* gaseous [CuCl]2, name: copper monochloride dimer: ωB97M-V without VV10//ωB97X-D3(BJ) dipole moment 0.01 D
* clean Mo(110), ordered monolayer of the phosphonic acid C8H19O3P (R-PO(OH)2 → RPO3H* + ½ H2, R = octyl), 4.09 × 10¹⁴ molecules/cm², 2 per cell: r2SCAN+rVV10 on rev-vdW-DF2 geometries (remark: this kind of calculation missed its lab check; such changes were mostly too negative) change in work function after coating (Δφ) -2.50 eV
* reaction of F⁻ with the GeH(GeH3)2–H cluster model of Ge that breaks the Ge–H bond in water, with 6 extra water molecules treated explicitly, 1 mol L⁻¹ etchant, direct pathway involving no adduct: LC-ωPBE-D3(BJ)/SMD//B3LYP-D4 (remark: this method missed its lab check) reactant-complex free energy at 25 °C, referenced to the free reactants 18.4 kJ mol⁻¹, ΔG_TS relative to the free reactants at 25 °C (Ge–F formed, Ge–H broken, H transferred) 163.5 kJ mol⁻¹, Gibbs free energy of the product complex relative to the separated reactants at 25 °C 48.9 kJ mol⁻¹
* CH3N(CH3)CH2CH on a NiSi(010) surface terminated by both Ni and Si atoms (indexed with b < a < c): rev-vdW-DF2 net adsorbate charge (Bader partitioning of the electron density) -1.12 e, ΔΦ upon adsorption (1 adsorbate per 1.16 nm²) -0.98 eV, highest harmonic wavenumber of the adsorbate 3033 1/cm
* silicon, pair made of a substitutional Sb atom and a substitutional Se atom, net spin moment: 0 μB for charge +1, 1 μB for charge 0: HSE06 (remark: it has rearranged away from the named sites; from an extrapolated curve; such barriers missed their lab check, and real ones can be far lower) classical barrier for electron capture at charge state +1 (configuration-coordinate diagram) 0.03 eV
* reactant-side complex (gas-phase silylation, MoBr4 + Si2H6 → Mo(SiH3)Br3 + SiH3Br), 2S+1 = 3: PBE0-D3(BJ)//ωB97X-D3(BJ) (remark: not checked against measurements) enthalpy change from the free reactants at 298 K -15.3 kJ mol⁻¹
* clean W(110), reaction [C3H7O]* + HfCp(NMe2)3 → NMe2* + [C3H7O]Hf(C5H5)(NMe2)2 (HfCp(NMe2)3 = (cyclopentadienyl)tris(dimethylamido)hafnium) at a full inhibitor layer of isopropanol (bound by iPrOH → C3H7O* + ½ H2; 4.0 per nm²), in-plane cell area 1.48 nm²: r2SCAN+rVV10 (remark: not checked against measurements; a structure isn't fully relaxed; an inhibitor lifts off the surface, over an unknown barrier; from a constrained structure, not a true saddle; the true top may be higher) apparent barrier (transition state vs. separated reactants) 1.86 eV, E_a from the adsorbed state 2.65 eV
* F-terminated α-Al2O3(0001) (15.3 F/nm²), reaction AlH* + 2 F* → Al vacancy + AlHF2(g) at a top Al atom (originally bonded to 3 O and 3 F), 1.37 nm² slab cell: ωB97M-V//r2SCAN+rVV10 (remark: not checked against measurements) E_des of the etch product 4.07 eV